DFT results

compound; system; method; remark; result
amorphous gallium-zinc oxide (2:1 Ga:Zn); "Ga atom (with a share of the trapped electrons; neighbours O at 1.89, 1.94 and 1.99 Å; nearest metal Ga at 2.44 Å; 3.18 Å from the defect) at interstitial H (charge -1; as a hydroxyl; nearest metals Ga at 2.4 Å, Zn at 2.5 Å, Zn at 2.7 Å, Ga at 3.2 Å and Ga at 3.2 Å)"; r2SCAN ΔSCF; "not checked against measurements; a learned potential made the glass; metals trap two of the electrons; without the cell's charged background, about 0.2 eV higher per unit of positive charge"; core-level Ga 2p binding-energy shift (relative to its element's mean in the defect-free film) -0.30 eV
amorphous gallium-zinc oxide (5:1 Ga:Zn); "Ga atom (with a share of the trapped electrons; neighbours O at 1.91, 1.91 and 1.92 Å; nearest metal Zn at 2.48 Å; 1.78 Å from the defect) at an O vacancy holding one H (charge -1; as H on metal; the missing O was bonded to 2 Ga and 2 Zn; nearest metals Zn at 1.6 Å, Ga at 1.8 Å, Ga at 2.1 Å, Zn at 2.2 Å and Ga at 3.2 Å)"; LAK ΔSCF on r2SCAN geometries; "not checked against measurements; a learned potential made the glass; metals trap two of the electrons; without the cell's charged background, about 0.2 eV higher per unit of positive charge"; core-level Ga 2p binding-energy shift (relative to its element's mean in the defect-free film) -0.98 eV
amorphous gallium-zinc oxide (1:1 Ga:Zn); "Ga atom (neighbours O at 1.81, 1.82 and 1.88 Å; H at 1.60 Å; nearest metal Ga at 3.14 Å; 1.6 Å from the defect) at interstitial H (charge -1; as H on metal; nearest metals Ga at 1.6 Å, Zn at 1.7 Å, Zn at 2.7 Å, Ga at 2.7 Å and Ga at 3.2 Å)"; r2SCAN ΔSCF; "not checked against measurements; a learned potential made the glass; usually not the lowest form at this charge; includes a lasting rearrangement of the glass; without the cell's charged background, about 0.2 eV higher per unit of positive charge"; core-level Ga 2p binding-energy shift (relative to its element's mean in the defect-free film) 0.18 eV
amorphous indium-gallium oxide (1:5 In:Ga); "Ga atom (neighbours O at 1.88, 1.91, 1.95, 1.98 and 2.03 Å; nearest metal In at 3.05 Å; 2.95 Å from the defect) at interstitial H (charge +1; as a hydroxyl; nearest metals Ga at 2.4 Å, Ga at 2.5 Å, Ga at 2.9 Å, In at 3.0 Å and Ga at 3.1 Å)"; r2SCAN ΔSCF; "not checked against measurements; a learned potential made the glass; includes a lasting rearrangement of the glass; without the cell's charged background, about 0.2 eV higher per unit of positive charge"; core-level Ga 2p binding-energy shift (relative to its element's mean in the defect-free film) -0.31 eV
zinc-blende gallium phosphide; Hᵢ-Vac_P, charge 0, atom: Ga with 1 H at 1.90 Å and 3 P at 2.32 to 2.41 Å, 1.9 Å from the defect; r2SCAN ΔSCF; "such values missed their lab check, which had only other elements; one k-point can split like atoms by about 0.3 eV"; "core-level Ga 2p binding-energy shift (relative to the perfect crystal) 0.36 eV; initial-state part of the Ga 2p shift (relative to the perfect crystal) 0.40 eV; final-state (screening) part of the Ga 2p shift (relative to the perfect crystal) -0.04 eV"